Calculated properties

Stillinger-Weber (force field) gives rhombohedral Cd3ZnSTe3 in R3m a min. optical phonon freq. at Γ (imag. as negative) of 37.90 cm-1.

DFT-PBEsol gives a (11-20)-oriented surface of rhombohedral InAl3Sb4 in R3m (6.6 Å thin film) a γ_surf of 0.59 J/m^2.

DFT-PBEsol predicts that orthorhombic TaNb2MoW12 in Fmmm has a formation energy of -0.05 eV atom⁻¹.

DFT-HSE06 gives a (110)-oriented surface of tetragonal WCr4 in I4/m (9.2 Å thin film) a vacuum work function of 3.85 eV.

r²SCAN+rVV10 gives hexagonal Mn2Ge in P6_3/mmc a D(E) averaged from about 0.4 eV below to about 0.4 eV above EF of 0.527 states/eV per atom, a spin polarization near the Fermi level of -15.28 % and a highest spin magnetic moment among all atomic sites of 3.408 μ_B.

DFT-r2SCAN predicts that orthorhombic Rb2CoSe2 in Ibam (remark: not the ground state) has a highest spin magnetic moment among all atomic sites of 2.457 μ_B.

DFT (LDA) predicts that a (110)-oriented surface of tetragonal NbCo3Al2 in P4/mmm (7.8 Å thin film) (remark: doubtful: it includes the strain energy of another functional's geometry) has a γ_surf of 2.74 J/m^2.

DFT-r2SCAN predicts that a Sn(Al) center (4-fold site) in orthorhombic SrAg2Al2 in Cmme (sublattice concentration 1/12) has a length of lattice vector a of 6.352 Å, a lattice parameter b of 6.349 Å, a cell parameter along the c axis of 11.04 Å, an average of the 4 shortest interatomic distances from the doping site of 2.801 Å and a relative change in volume per atom of 1.246 %.

DFT (LDA) gives a 2D sheet of InSiTe3 an ionization energy of 5.45 eV.

DFT-PBEsol predicts that hexagonal KBaSb in P6_3/mmc (remark: doubtful: the gap is so narrow that the bands may be inverted) has an average electron effective mass of 0.27 m_0.

PBEsol+D3(BJ) gives a 2D sheet of monoclinic InBr3 (indium tribromide) in C2/m (2L) an E_vac − E_CBM of 4.45 eV.

DFT-PBEsol predicts that the (010) surface of TiMnSb in Pnma (5.7 Å film) (remark: doubtful) has a vacuum work function of 4.25 eV.